First-principles data

zinc-blende gallium phosphide (F-43m), oxygen–cadmium complex (OP–CdGa), charge -1, spin 1/2, about C3v symmetry, nucleus: Cd with 1 O at 2.43 Å and 3 P at 2.52 Å, part of the defect, 3.49 Å from the atom with the most spin / r²SCAN on HSE06 geometries (remark: this charge is never the stable one; probably depends on the cell's size) / Voronoi spin population of the atom 0.050 electrons